{"formula": "amorphous InGaZnO4 (a-InGaZnO4)", "case": "O atom (bonded to 2 Ga; to 1 In and 2 Ga without the defect; 3.15 Å from the defect) at an O vacancy (charge +2; the missing O was bonded to 2 Ga and 1 Zn; nearest metals Zn at 1.9 Å, Ga at 2.1 Å, Ga at 2.7 Å, In at 3.6 Å and Ga at 3.8 Å)", "xc": "LAK on r2SCAN geometries", "remark": "such values missed their lab check; a learned potential made the glass; includes a lasting rearrangement of the glass", "nuclear quadrupole coupling constant C_Q of ¹⁷O [MHz]": 5.15}